How well do first-principles methods describe dolomite-type BaSn(BO3)2?

Thermal expansion at 300 K. Measurements give 5.4 10⁻⁶/K (commercial low-temperature co-fired ceramic). Calculations give 3.2 10⁻⁶/K with r2SCAN, quasi-harmonic to first order and 3.2 10⁻⁶/K with r2SCAN, fully quasi-harmonic.

Lattice thermal conductivity at 300 K. Measurements give 5.4 W/(m K) (thermal conductivity, low-temperature cofired ceramic) and 5.3 W/(m K) (thermal conductivity, dolomite type, ceramic). Calculations give 4.3 W/(m K) with r2SCAN, 3.2 W/(m K) with Boltzmann equation in PET-OMat (on a structure that the potential relaxed and DFT didn't), by the Boltzmann equation in a learned potential, 4.62 W/(m K) with Boltzmann equation in the hybrid HSE06 and 4.61 W/(m K) with Boltzmann equation in the hybrid HSE06, by the Boltzmann equation in HSE06.

Static dielectric constant. Measurements give 8.5 (ceramic, commercial LTCC product). Calculations give 9.9 with r2SCANh, 10.2 with r2SCAN+rVV10, 10.98 with PBEsol and 10.13 with r2SCAN.